Q: What does r2SCAN give for Mg<sub>4</sub>Pd<sub>2</sub>PtAu (R-3m)?
A: The mean Bader atomic volume of magnesium is 5.4 Å3, the mean Bader atomic volume of palladium is 24.2 Å3, the mean Bader atomic volume of platinum is 29.6 Å3 and the mean Bader atomic volume of gold is 28.8 Å3.

Task: estimate the r2SCAN result for Y2Pd4AlSn (P-3m1).
Answer: mean Bader atomic volume of yttrium 15.1 Å3, mean Bader atomic volume of palladium 23.1 Å3, mean Bader atomic volume of aluminum 11.8 Å3 and mean Bader atomic volume of tin 21.5 Å3

Q: What does r2SCAN give for Mg3VIr4 (P4/mmm)?
A: The mean Bader atomic volume of magnesium is 4.7 Å3, the mean Bader atomic volume of vanadium is 8.6 Å3 and the mean Bader atomic volume of iridium is 23.2 Å3.

Q: What does r2SCAN give for Y<sub>2</sub>PdGa (P4/mmm)?
A: The mean Bader atomic volume of yttrium is 16.3 Å3, the mean Bader atomic volume of palladium is 27.9 Å3 and the mean Bader atomic volume of gallium is 28.1 Å3.

Task: estimate the r2SCAN result for Ag<sub>4</sub>Au<sub>5</sub>Sn (P4/mmm).
Answer: mean Bader atomic volume of silver 16.1 Å3, mean Bader atomic volume of gold 20.2 Å3 and mean Bader atomic volume of tin 18.0 Å3

Task: estimate the r2SCAN+rVV10 result for V2MoS6 (C2/m).
Answer: mean Bader atomic volume of vanadium 8.4 Å3, mean Bader atomic volume of molybdenum 12.4 Å3 and mean Bader atomic volume of sulfur 21.9 Å3

Q: What does r2SCAN give for Ba<sub>2</sub>AuSi (Cmcm)?
A: The mean Bader atomic volume of barium is 30.9 Å3, the mean Bader atomic volume of gold is 42.5 Å3 and the mean Bader atomic volume of silicon is 35.5 Å3.

Task: estimate the r2SCAN+rVV10 result for BiXeF<sub>7</sub> (P2<sub>1</sub>/c).
Answer: mean Bader atomic volume of bismuth 11.8 Å3, mean Bader atomic volume of xenon 29.7 Å3 and mean Bader atomic volume of fluorine 15.6 Å3

Q: What does r2SCAN give for Hf<sub>3</sub>Ni<sub>2</sub>RhAl<sub>3</sub> (P-62m)?
A: The mean Bader atomic volume of hafnium is 14.3 Å3, the mean Bader atomic volume of nickel is 22.0 Å3, the mean Bader atomic volume of rhodium is 28.6 Å3 and the mean Bader atomic volume of aluminum is 9.4 Å3.

Task: estimate the r2SCAN result for trigonal KPaV2O8 (P-3m1, trigonal).
Answer: mean Bader atomic volume of potassium 20.9 Å3, mean Bader atomic volume of protactinium 16.0 Å3, mean Bader atomic volume of vanadium 7.9 Å3 and mean Bader atomic volume of oxygen 19.2 Å3

Task: estimate the r2SCAN+U result for Ca<sub>2</sub>MnTaO<sub>6</sub> (P-1).
Answer: mean Bader atomic volume of calcium 11.8 Å3, mean Bader atomic volume of manganese 7.7 Å3, mean Bader atomic volume of tantalum 8.8 Å3 and mean Bader atomic volume of oxygen 13.0 Å3

Task: estimate the r2SCAN result for La<sub>2</sub>Fe<sub>3</sub>Ge<sub>5</sub> (C2/m).
Answer: mean Bader atomic volume of lanthanum 21.0 Å3, mean Bader atomic volume of iron 14.2 Å3 and mean Bader atomic volume of germanium 19.7 Å3